Al₂NiCo (space group #123)
functional: r2SCAN
spectral position of the reflectivity minimum: 480 nm
reflectance at the dip: 38 %

Tm2O2Se (space group P-3m1)
functional: r2SCAN shifted to the HSE06 gap
remark: 4f levels left out
optical absorption edge at 1 μm⁻¹ (direct transitions only): 4.16 eV
calculated E_onset − E_g: 1.07 eV
optical absorption edge at 10 μm⁻¹ (direct transitions only): 4.97 eV
α at 589 nm (direct transitions only): 0.00 per μm
ideal solar cell efficiency η (thickness L = 0.5 μm, direct absorption): 0.2 %